Q: What does PET-MAD-S 1.6 (machine-learned potential) give for OsSe2 (Pnnm)?
A: The bulk elastic modulus is 166 GPa.